First-principles data

Ta3V3FeIr (space group R3, #146)
functional: AM05
remark: doubtful: it includes the strain energy of another functional's geometry
energy of mixing from V6FeIr and Ta6FeIr in the Pm-3 structure: 26.57 meV/atom